Calculated properties

| Crystal | System | Method | Remark | Nearest-neighbor Sn–Ga distance (3 Ga atoms) [Å] | Sn–Ga stretching force constant for the 3 nearest Ga neighbors [eV/Å²] | Separation between tin and its 4th closest neighboring gallium atom [Å] | Sn–Ga stretching force constant for the 4th nearest Ga atom [eV/Å²] |
|---|---|---|---|---|---|---|---|
| ZB AsGa | Sn substitutional on As (SnAs), q = +1, spin state 2S = 2 | GGA-PBEsol | rough, as its electronic state depends on the k-points | 2.57 | 5.5 | 2.60 | 6.2 |